Calculated properties

compound & case & method & remark & result \\
\hline
a shorted capacitor of wurtzite Al0.75Y0.25N (0001) between N-ended ZrN(111) electrodes & 8 cation planes thick, ordered alloy with zigzag chains of the rarer cation, rock-salt ZrN strained to fit the film, single domain, at the interface that the polarization points away from & r²SCAN+rVV10 & not checked against measurements; an electrode reconstructed; an interface reacted; the film reconstructed here & vertical distance between the outermost film cations and the electrode's surface plane 3.24 Å; corrugation of the electrode plane nearest the film 0.37 Å; Bader charge summed over the near half of the electrode, per interface area 2.27 e/nm²; average net Bader charge of the outermost N in the film -2.11 e; maximum vertical offset Δz of the film's N from its outermost cations (positive toward the electrode) 0.37 Å \\
(001)-oriented ferroelectric PbTiO$_{3}$ film (P4mm) sandwiched between short-circuited ruthenium-terminated RuAl(001) electrodes & 16 cation planes thick, ending in TiO2 below and PbO above, CsCl-type RuAl strained to fit the film, abrupt single-domain model, polarized away from the top interface, at the interface that the polarization points toward & r²SCAN+rVV10 & not checked against measurements; the electrode is strained by up to 8.0% & vertical distance between the outermost film cations and the electrode's surface plane 1.87 Å; corrugation of the electrode plane nearest the film 0.00 Å; Bader charge summed over the near half of the electrode, per interface area -0.06 e/nm²; average net Bader charge of the outermost O in the film -1.21 e; maximum vertical offset Δz of the film's O from its outermost cations (positive toward the electrode) -0.26 Å \\
shorted capacitor of tetragonal (P42/nmc) ZrO2 (100) between RuAl(110) electrodes & 8 cation planes thick, clamped to the polar phase's lattice, pseudocubic indices, fourfold axis in the plane along the polar phase's long axis, CsCl-type RuAl strained to fit the film, abrupt single-domain model, at the wider of its two interfaces & r²SCAN+rVV10 & not checked against measurements & vertical distance between the outermost film cations and the electrode's surface plane 2.55 Å; corrugation of the electrode plane nearest the film 0.45 Å; Bader charge summed over the near half of the electrode, per interface area 2.80 e/nm²; average net Bader charge of the outermost O in the film -1.42 e; maximum vertical offset Δz of the film's O from its outermost cations (positive toward the electrode) 1.29 Å \\
short-circuited Ru/wz-Al$_{0.86}$B$_{0.14}$N/Ru heterostructure with all layers (0001)-oriented & 8 cation planes thick, ordered alloy with zigzag chains of the rarer cation, hcp Ru strained to fit the film, single domain, at the interface that the polarization points away from & r²SCAN+rVV10 & not checked against measurements; an interface reacted & vertical distance between the outermost film cations and the electrode's surface plane 2.62 Å; corrugation of the electrode plane nearest the film 0.23 Å; Bader charge summed over the near half of the electrode, per interface area 3.04 e/nm²; average net Bader charge of the outermost N in the film -2.06 e; maximum vertical offset Δz of the film's N from its outermost cations (positive toward the electrode) 1.02 Å \\
short-circuited TaN(111)/Hf$_{0.5}$Zr$_{0.5}$O$_{2}$(001)/TaN(111) capacitor with a polar Pca2_1 film and Ta-terminated electrodes & 8 cation planes thick, ordered alloy, rock-salt TaN strained to fit the film, abrupt single-domain model, polarization counted from cubic fluorite, with 1/2 H added for each outermost cation at its top interface, polarized away from the top interface, at the interface that the polarization points toward & r²SCAN+rVV10 & not checked against measurements & vertical distance between the outermost film cations and the electrode's surface plane 2.54 Å; corrugation of the electrode plane nearest the film 0.38 Å; Bader charge summed over the near half of the electrode, per interface area 1.37 e/nm²; average net Bader charge of the outermost O in the film -1.32 e; maximum vertical offset Δz of the film's O from its outermost cations (positive toward the electrode) 0.99 Å \\
shorted Zn$_{0.67}$Mg$_{0.33}$O thin-film capacitor (wurtzite structure, (0001) orientation) with MoN(0001) electrodes terminated by molybdenum & 8 cation planes thick, ordered alloy with zigzag chains of the rarer cation, NiAs-type MoN strained to fit the film, single domain, at the interface that the polarization points away from & r²SCAN+rVV10 & not checked against measurements; an interface reacted & vertical distance between the outermost film cations and the electrode's surface plane 2.57 Å; corrugation of the electrode plane nearest the film 0.18 Å; Bader charge summed over the near half of the electrode, per interface area 6.29 e/nm²; average net Bader charge of the outermost O in the film -1.26 e; maximum vertical offset Δz of the film's O from its outermost cations (positive toward the electrode) 1.29 Å \\
(0001)-oriented wurtzite Al$_{0.86}$B$_{0.14}$N between short-circuited (110)-oriented MoSi$_{2}$ electrodes & 8 cation planes thick, ordered alloy with zigzag chains of the rarer cation, tetragonal MoSi2 strained to fit the film, abrupt single-domain model, at the interface that the polarization points toward & r²SCAN+rVV10 & not checked against measurements; an electrode reconstructed & vertical distance between the outermost film cations and the electrode's surface plane 2.48 Å; corrugation of the electrode plane nearest the film 0.27 Å; Bader charge summed over the near half of the electrode, per interface area -4.90 e/nm²; average net Bader charge of the outermost N in the film -2.35 e; maximum vertical offset Δz of the film's N from its outermost cations (positive toward the electrode) -0.06 Å \\
a shorted capacitor of polar (Pca21) Hf0.5Zr0.5O2 (001) on Ti-ended TiN(111) and under Nb-ended NbN(111) & 8 cation planes thick, ordered alloy, rock-salt TiN and rock-salt NbN strained to fit the film, abrupt single-domain model, polarization counted from cubic fluorite, polarized toward the top interface, at the interface that the polarization points away from & r²SCAN+rVV10 & not checked against measurements; an electrode reconstructed & vertical distance between the outermost film cations and the electrode's surface plane 2.77 Å; corrugation of the electrode plane nearest the film 0.16 Å; Bader charge summed over the near half of the electrode, per interface area 6.03 e/nm²; average net Bader charge of the outermost O in the film -1.40 e; maximum vertical offset Δz of the film's O from its outermost cations (positive toward the electrode) 1.67 Å \\
wurtzite AlN(0001) thin-film capacitor with its top and bottom Pt(111) electrodes shorted together & 8 cation planes thick, fcc Pt strained to fit the film, single domain, with 1/3 O added for each outermost cation at its top interface, polarized away from the top interface, at the interface that the polarization points away from & r²SCAN+rVV10 & not checked against measurements; an electrode reconstructed; an interface reacted & vertical distance between the outermost film cations and the electrode's surface plane 2.98 Å; corrugation of the electrode plane nearest the film 0.93 Å; Bader charge summed over the near half of the electrode, per interface area 3.63 e/nm²; average net Bader charge of the outermost N in the film -1.59 e; average net Bader charge of the outermost O in the film -1.68 e; maximum vertical offset Δz of the film's N from its outermost cations (positive toward the electrode) 3.93 Å \\
ferroelectric orthorhombic (Pca2_1) Hf$_{0.5}$Zr$_{0.5}$O$_{2}$(111) sandwiched between short-circuited Pt(111) electrodes & 6 cation planes thick, ordered alloy, fcc Pt strained to fit the film, abrupt single-domain model, polarization counted from cubic fluorite, with Si in place of all the outermost cations at its top interface, polarized away from the top interface, at the interface that the polarization points away from & r²SCAN+rVV10 & not checked against measurements; an electrode reconstructed; the film became distorted at an interface; the film reconstructed here & vertical distance between the outermost film cations and the electrode's surface plane 3.20 Å; corrugation of the electrode plane nearest the film 0.11 Å; Bader charge summed over the near half of the electrode, per interface area 0.19 e/nm²; average net Bader charge of the outermost O in the film -1.51 e; maximum vertical offset Δz of the film's O from its outermost cations (positive toward the electrode) 1.23 Å \\
wurtzite Al$_{0.67}$Sc$_{0.33}$N(0001) thin-film capacitor with its top and bottom Pt(111) electrodes shorted together & 8 cation planes thick, ordered alloy with zigzag chains of the rarer cation, fcc Pt strained to fit the film, abrupt single-domain model, with Al in place of the metal of the electrode's first plane at its top interface, polarized away from the top interface, at the interface that the polarization points away from & r²SCAN+rVV10 & not checked against measurements; an electrode reconstructed & vertical distance between the outermost film cations and the electrode's surface plane 3.77 Å; corrugation of the electrode plane nearest the film 2.68 Å; Bader charge summed over the near half of the electrode, per interface area 8.49 e/nm²; average net Bader charge of the outermost N in the film -2.19 e; maximum vertical offset Δz of the film's N from its outermost cations (positive toward the electrode) 0.74 Å \\
ferroelectric orthorhombic (Pca2_1) Hf$_{0.5}$Zr$_{0.5}$O$_{2}$(111) sandwiched between short-circuited Rh(111) electrodes & 6 cation planes thick, ordered alloy, fcc Rh strained to fit the film, abrupt single-domain model, polarization counted from cubic fluorite, with 1/2 H added for each outermost cation at its top interface, polarized toward the top interface, at the interface that the polarization points toward & r²SCAN+rVV10 & not checked against measurements & vertical distance between the outermost film cations and the electrode's surface plane 2.77 Å; corrugation of the electrode plane nearest the film 0.17 Å; Bader charge summed over the near half of the electrode, per interface area -0.56 e/nm²; average net Bader charge of the outermost H in the film -0.16 e; average net Bader charge of the outermost O in the film -1.25 e; maximum vertical offset Δz of the film's H from its outermost cations (positive toward the electrode) 1.91 Å \\
short-circuited metal-ferroelectric-metal capacitor with (001)-oriented Pca21 Hf$_{0.5}$Zr$_{0.5}$O$_{2}$ and RuAl(110) electrodes & 8 cation planes thick, ordered alloy, CsCl-type RuAl strained to fit the film, abrupt single-domain model, polarization counted from cubic fluorite, with 1/2 H added for each outermost cation at its top interface, polarized toward the top interface, at the interface that the polarization points toward & r²SCAN+rVV10 & not checked against measurements & vertical distance between the outermost film cations and the electrode's surface plane 2.51 Å; corrugation of the electrode plane nearest the film 0.49 Å; Bader charge summed over the near half of the electrode, per interface area 1.07 e/nm²; average net Bader charge of the outermost H in the film -0.46 e; average net Bader charge of the outermost O in the film -1.32 e; maximum vertical offset Δz of the film's H from its outermost cations (positive toward the electrode) 1.22 Å \\
zero-bias MIM junction of FE HfO$_{2}$(001) (Pca2_1) with Mo(110) on both sides & 8 cation planes thick, bcc Mo strained to fit the film, abrupt single-domain model, polarization counted from cubic fluorite, with 1/2 O added for each outermost cation at its top interface, polarized toward the top interface, at the interface that the polarization points toward & r²SCAN+rVV10 & not checked against measurements & vertical distance between the outermost film cations and the electrode's surface plane 2.77 Å; corrugation of the electrode plane nearest the film 0.28 Å; Bader charge summed over the near half of the electrode, per interface area 3.41 e/nm²; average net Bader charge of the outermost O in the film -1.26 e; maximum vertical offset Δz of the film's O from its outermost cations (positive toward the electrode) 1.10 Å \\
zero-bias MIM junction of FE ZrO$_{2}$(111) (Pca2_1) with Ru(0001) on both sides & 6 cation planes thick, hcp Ru strained to fit the film, abrupt single-domain model, polarization counted from cubic fluorite, with 1/2 F added for each outermost cation at its top interface, polarized away from the top interface, at the interface that the polarization points away from & r²SCAN+rVV10 & not checked against measurements & vertical distance between the outermost film cations and the electrode's surface plane 3.53 Å; corrugation of the electrode plane nearest the film 0.09 Å; Bader charge summed over the near half of the electrode, per interface area 3.42 e/nm²; average net Bader charge of the outermost F in the film -0.80 e; average net Bader charge of the outermost O in the film -1.19 e; maximum vertical offset Δz of the film's F from its outermost cations (positive toward the electrode) 1.26 Å \\
wurtzite Al$_{0.86}$B$_{0.14}$N(0001) thin-film capacitor with its top and bottom W(111) electrodes shorted together & 8 cation planes thick, ordered alloy with zigzag chains of the rarer cation, bcc W strained to fit the film, abrupt single-domain model, at the interface that the polarization points away from & r²SCAN+rVV10 & not checked against measurements & vertical distance between the outermost film cations and the electrode's surface plane 2.24 Å; corrugation of the electrode plane nearest the film 0.21 Å; Bader charge summed over the near half of the electrode, per interface area 3.96 e/nm²; average net Bader charge of the outermost N in the film -2.15 e; maximum vertical offset Δz of the film's N from its outermost cations (positive toward the electrode) 0.72 Å \\